DFT results

Calculations on the gas-phase dissociation PO2(OH)⁺ → PO2⁺ + OH with ωB97M-V//ωB97X-D3(BJ) (remark: not checked against measurements) yield a dissociation energy (T = 0 K) of 3.40 eV.

Calculations on the gas-phase dissociative ionization e⁻ + MoO2F → MoOF + O⁺ + 2 e⁻ with CCSD(T)//ωB97X-D3(BJ) (remark: not checked against measurements; a large triples correction) yield a thermodynamic energy threshold E$_{thr}$ at 0 K of 19.83 eV.

Calculations on the vapor-phase reaction of SiH$_3$N(CH$_3$)$_2$ with Al(CH$_3$)$_3$ to form SiH$_2$(CH$_3$)(N(CH$_3$)$_2$) and AlH(CH$_3$)$_2$ with PW6B95-D3(BJ)//ωB97X-D3(BJ) (remark: not checked against measurements) yield an enthalpic barrier at 298 K from infinitely separated reactants along the singlet reaction path of 41.6 kJ/mol.

Calculations on AlClI$_2$ on Al/Sc-terminated Al$_3$Sc(111) with detailed balance with unit sticking on RPBE//rev-vdW-DF2 (remark: the same calculation in rev-vdW-DF2 missed its lab check on binding energies) yield a base-10 logarithm of the desorption rate constant in s⁻¹ at 200 °C of 5.4, a base-10 logarithm of the desorption rate constant in s⁻¹ at 300 °C of 7.4 and a base-10 logarithm of the desorption rate constant in s⁻¹ at 400 °C of 8.7.

Calculations on an O atom (bonded to 3 In and 1 Ga; 2.95 Å from the defect) at an O vacancy (charge 0; the missing O was bonded to 3 Ga; nearest metals Ga at 1.7 Å, Ga at 1.9 Å, Ga at 2.4 Å, Ga at 2.8 Å and Zn at 3.3 Å) in non-crystalline InGaZnO$_4$ formed by cooling at 3 kelvin per picosecond with HSE06 on r2SCAN geometries (remark: such values missed their lab check; a learned potential made the glass) yield an electric quadrupole coupling constant C_Q of the O-17 nucleus of -2.20 MHz.

Calculations on the complex formed by P on the Si site and F on the O site in low quartz (SiO$_2$) (q = -2) with DFT (r2SCAN) yield a 2-atom average of the O net atomic charge (Bader) at 2.4 Å from the defect center of -1.58 e, a net Bader charge of one silicon atom located 2.6 Å from the centre of the defect of 2.90 e, a net Bader charge of one oxygen atom located 2.6 Å from the centre of the defect of -1.58 e, a net Bader charge of one silicon atom located 3.1 Å from the centre of the defect of 3.18 e, a net Bader charge of one oxygen atom located 3.5 Å from the centre of the defect of -1.62 e and a net Bader charge of one oxygen atom located 3.6 Å from the centre of the defect of -1.61 e.

With dielectric-dependent range-separated hybrid r2SCAN, we obtain for substitutional N at the Cl site in a freestanding β-ZrNCl monolayer (remark: such values missed their lab check) a (0/2-) thermodynamic transition level above the valence band edge of 2.57 eV, a (0/2-) thermodynamic transition level below the conduction band edge of 1.31 eV and a charge-state transition energy E(0/-2) on the absolute vacuum scale of -5.40 eV.

With r2SCAN-D4//ωB97X-D3(BJ), we obtain for e + AsF$_4$ → F + AsF$_3$+ + 2e (dissociative ionization, gas phase) (remark: not checked against measurements) a thermodynamic energy threshold E$_{thr}$ at 0 K of 13.83 eV.